With LAK on r²SCAN geometries, we obtain for an O atom (bonded to 1 In, 1 Ga and 2 Zn; 3.44 Å from the defect) at an O vacancy holding two H (charge 0; as two H on metals; the missing O was bonded to 4 Zn; nearest metals Zn at 1.9 Å, Zn at 1.9 Å, Zn at 1.9 Å, Zn at 2.2 Å and Ga at 3.5 Å) in amorphous multicomponent oxide with In, Ga and Zn cations in a mole ratio of 5:1:6 (remark: such values missed their lab check; a learned potential made the glass) a quadrupole coupling C_Q of ¹⁷O of -1.27 MHz.